DFT results

single Co dopant replacing a host atom 2.1 Å under the Ru(0001) surface by BEEF-vdW on rescaled rev-vdW-DF2 geometries (remark: the same calculation in rev-vdW-DF2 missed its lab check on pure metals; its moment differs between functionals, so its structure may too) => substitution energy (Co taken from ferromagnetic solid Co, Ru returned to solid Ru) 0.41 eV
Al-doped stepped Mo(321) (one dopant atom on the Mo site 0.7 Å below the surface) by r2SCAN+rVV10 on rescaled rev-vdW-DF2 geometries (remark: the same calculation in rev-vdW-DF2 missed its lab check on pure metals) => substitution energy (Al taken from solid Al, Mo returned to solid Mo) -1.36 eV, segregation energy (from the like site 4.0 Å deep, negative if this site is favored) -0.80 eV
single P dopant replacing a host atom 1.2 Å under the Rh(110) surface, structural relaxation displaces phosphorus from the site by rev-vdW-DF2 (remark: this method missed its lab check on pure metals) => substitution energy (P taken from gaseous PH3 minus 3/2 H2, Rh returned to solid Rh) -1.83 eV, segregation energy (from the like site 5.2 Å deep, negative if this site is favored) -1.26 eV
single Hf-for-Ir substitution 2.3 Å under the mixed Al–Ir termination of IrAl(110) by RPBE on rescaled rev-vdW-DF2 geometries (remark: the same calculation in rev-vdW-DF2 missed its lab check on pure metals) => substitution energy (Hf taken from solid Hf, Ir returned to solid Ir) 0.65 eV, segregation energy (from the like site 4.4 Å deep, negative if this site is favored) -1.30 eV
Ta in place of one Ni atom 3.8 Å below the Ni-terminated δ-Ni2Si(100) surface, axes b < a < c by rev-vdW-DF2 (remark: this method missed its lab check on pure metals; the clean slab may be magnetic; a whole plane shifted sideways, so it may depend on the slab's size) => substitution energy (Ta taken from solid Ta, Ni returned to ferromagnetic solid Ni) 1.40 eV
As in place of one Ti atom 4.5 Å below the Ti(0001) surface by BEEF-vdW on rescaled rev-vdW-DF2 geometries (remark: the same calculation in rev-vdW-DF2 missed its lab check on pure metals; magnetic, but relaxed without spin) => substitution energy (As taken from gaseous AsH3 minus 3/2 H2, Ti returned to solid Ti) -2.38 eV
substitutional Sn at a lattice site 4.0 Å below the ferromagnetic Ni(111) surface by BEEF-vdW on rescaled rev-vdW-DF2 geometries (remark: the same calculation in rev-vdW-DF2 missed its lab check on pure metals) => substitution energy (Sn taken from solid α-Sn, Ni returned to ferromagnetic solid Ni) -0.01 eV
Ta in place of one W atom 3.1 Å below the W(100) surface by r2SCAN+rVV10 on rescaled rev-vdW-DF2 geometries (remark: the same calculation in rev-vdW-DF2 missed its lab check on pure metals) => substitution energy (Ta taken from solid Ta, W returned to solid W) -0.47 eV, segregation energy (from the like site 4.6 Å deep, negative if this site is favored) -0.17 eV
Co/Si-terminated CoSi2(110) slab with W substituted for one of its top-layer Si atoms, structural relaxation displaces tungsten from the site by rev-vdW-DF2 (remark: this method missed its lab check on pure metals) => substitution energy (W taken from solid W, Si returned to solid Si) 1.96 eV, segregation energy (from the like site 3.8 Å deep, negative if this site is favored) 0.93 eV
As in place of one Al atom 4.0 Å below the Al-terminated Al3Ti(110) surface by BEEF-vdW on rescaled rev-vdW-DF2 geometries (remark: the same calculation in rev-vdW-DF2 missed its lab check on pure metals) => substitution energy (As taken from gaseous AsH3 minus 3/2 H2, Al returned to solid Al) -0.94 eV
I in place of one Ti atom 4.6 Å below the Si/Ti-terminated C54-TiSi2(131) surface, axes a < b < c by BEEF-vdW on rescaled rev-vdW-DF2 geometries (remark: the same calculation in rev-vdW-DF2 missed its lab check on pure metals; metastable, as a structure with a displaced host atom lies lower) => substitution energy (I taken from gaseous HI minus ½ H2, Ti returned to solid Ti) 6.63 eV
single Pt dopant replacing a host atom 4.6 Å under the Nb(110) surface by r2SCAN+rVV10 on rescaled rev-vdW-DF2 geometries (remark: the same calculation in rev-vdW-DF2 missed its lab check on pure metals) => substitution energy (Pt taken from solid Pt, Nb returned to solid Nb) -2.11 eV
S-substituted Pd(111) (one host atom replaced in the top layer) by BEEF-vdW on rescaled rev-vdW-DF2 geometries (remark: the same calculation in rev-vdW-DF2 missed its lab check on pure metals) => substitution energy (S taken from gaseous H2S minus H2, Pd returned to solid Pd) -0.80 eV, segregation energy (from the like site 4.5 Å deep, negative if this site is favored) -0.90 eV
one Zn atom filling a single Mo vacancy 4.1 Å beneath the Si-terminated (110) facet of Mo3Si by RPBE on rescaled rev-vdW-DF2 geometries (remark: the same calculation in rev-vdW-DF2 missed its lab check on pure metals) => substitution energy (Zn taken from solid Zn, Mo returned to solid Mo) 1.67 eV
one In-for-Si substitution 1.9 Å deep in NbSi2(10-12) with Si termination by RPBE on rescaled rev-vdW-DF2 geometries (remark: the same calculation in rev-vdW-DF2 missed its lab check on pure metals; not fully relaxed) => substitution energy (In taken from gaseous InH3 minus 3/2 H2, Si returned to solid Si) 0.51 eV, segregation energy (from the like site 4.1 Å deep, negative if this site is favored) 0.21 eV
single I dopant replacing a host atom 1.8 Å under the Ir(100) surface, structural relaxation displaces iodine from the site by RPBE on rescaled rev-vdW-DF2 geometries (remark: the same calculation in rev-vdW-DF2 missed its lab check on pure metals; the real surface reconstructs, unlike this one; metastable, as the impurity lies over 1 eV lower away from the site) => substitution energy (I taken from gaseous HI minus ½ H2, Ir returned to solid Ir) 4.11 eV, segregation energy (from the like site 3.8 Å deep, negative if this site is favored) -0.89 eV
Mo in place of one Sc atom in the top plane of the Sc-terminated ScSi(010) surface, axes c < a < b by BEEF-vdW on rescaled rev-vdW-DF2 geometries (remark: the same calculation in rev-vdW-DF2 missed its lab check on pure metals) => substitution energy (Mo taken from solid Mo, Sc returned to solid Sc) 1.72 eV
single Cl-for-Al substitution 4.2 Å under the mixed Al–Ru termination of RuAl(110) by BEEF-vdW on rescaled rev-vdW-DF2 geometries (remark: the same calculation in rev-vdW-DF2 missed its lab check on pure metals) => substitution energy (Cl taken from gaseous HCl minus ½ H2, Al returned to solid Al) 5.15 eV
Mn-substituted Cu(111) (one host atom replaced in the top layer) by BEEF-vdW on rescaled rev-vdW-DF2 geometries (remark: the same calculation in rev-vdW-DF2 missed its lab check on pure metals) => substitution energy (Mn taken from a free Mn atom, Cu returned to solid Cu) -2.93 eV, segregation energy (from the like site 4.1 Å deep, negative if this site is favored) 0.05 eV
one Mo atom filling a single Ta vacancy 0.8 Å beneath the Si-terminated (10-12) facet of TaSi2 by r2SCAN+rVV10 on rescaled rev-vdW-DF2 geometries (remark: the same calculation in rev-vdW-DF2 missed its lab check on pure metals) => substitution energy (Mo taken from solid Mo, Ta returned to solid Ta) -0.05 eV, segregation energy (from the like site 4.2 Å deep, negative if this site is favored) -0.25 eV
Ga replacing one Si atom in the outermost atomic layer of the Si-terminated (112) surface of tetragonal WSi2 by RPBE on rescaled rev-vdW-DF2 geometries (remark: the same calculation in rev-vdW-DF2 missed its lab check on pure metals) => substitution energy (Ga taken from gaseous GaH3 minus 3/2 H2, Si returned to solid Si) -1.49 eV, segregation energy (from the like site 4.4 Å deep, negative if this site is favored) -1.05 eV
single Pd-for-Sc substitution 2.6 Å under the mixed Al–Sc termination of Al3Sc(111) by r2SCAN+rVV10 on rescaled rev-vdW-DF2 geometries (remark: the same calculation in rev-vdW-DF2 missed its lab check on pure metals) => substitution energy (Pd taken from solid Pd, Sc returned to solid Sc) 0.85 eV, segregation energy (from the like site 4.9 Å deep, negative if this site is favored) -0.58 eV
Si in place of one Ni atom 0.1 Å below the Ni/Si-terminated NiSi(010) surface, axes b < a < c by BEEF-vdW on rescaled rev-vdW-DF2 geometries (remark: the same calculation in rev-vdW-DF2 missed its lab check on pure metals) => substitution energy (Si taken from solid Si, Ni returned to ferromagnetic solid Ni) 0.81 eV, segregation energy (from the like site 5.0 Å deep, negative if this site is favored) -1.67 eV
F in place of one N atom in the top plane of the TiN(100) surface, structural relaxation displaces fluorine from the site by r2SCAN+rVV10 on rescaled rev-vdW-DF2 geometries (remark: the same calculation in rev-vdW-DF2 missed its lab check on pure metals) => substitution energy (F taken from gaseous HF minus ½ H2, N returned to gaseous NH3 minus 3/2 H2) 0.37 eV, segregation energy (from the like site 4.3 Å deep, negative if this site is favored) -1.36 eV